DFT results

The reaction MoCl5 → MoCl4* + Cl* on hydroxylated monoclinic HfO2(-111), with 2.3 terminal OH and 2.3 bridging OH per nm² (1.31 nm² cell, gas at 10 Pa) was studied in transition-state theory on optB88-vdW//r²SCAN+rVV10 (remark: r2SCAN+rVV10 missed its lab check on sticking probabilities; a higher saddle may lie on the way; an unconfirmed saddle; from a constrained structure, not a true saddle; includes a rearrangement of the surface; other bonds change too; the saddle covers only part of the step; the saddle may be that of another motion), where its Arrhenius activation energy of the reaction from the adsorbed state at 250 °C equals 0.30 eV, its log10(k/s⁻¹) from the adsorbed state at 250 °C equals 9.8 and its log10 of the forward rate per site in s⁻¹ at 250 °C, ignoring the reverse reaction equals 4.1. The reaction O-H* + Ru(EtCp)(NC4H4) → O-Ru(EtCp)* + pyrrole (Ru(EtCp)(NC4H4) = (ethylcyclopentadienyl)(pyrrolyl)ruthenium) at a full inhibitor layer of (dimethylamino)trimethylsilane (bound by SiMe3(NMe2) + H* → SiC3H9* + C2H7N; 2.8 per nm²) on amorphous SiO2 with 4.1 OH per nm² (1.45 nm² cell, gas at 10 Pa) was studied in transition-state theory on ωB97M-V//r²SCAN+rVV10 (remark: not checked against measurements; one patch of a glass that a learned potential made; the slab has a lower form; with estimated vibrations), where its Arrhenius activation energy of the reaction from the adsorbed state at 250 °C equals 0.67 eV, its log10(k/s⁻¹) from the adsorbed state at 250 °C equals 5.6 and its log10 of the probability of reaction per gas-surface collision at 250 °C equals -9.6.